DFT results

According to HSE12s, Mo2CrRuN4 (space group P3m1) (P3m1 order with 4% unlike pairs) (remark: doubtful: it includes the strain energy of another functional's geometry) has an energy relative to the P-3m1 order with 18% unlike pairs of 98.80 meV/atom.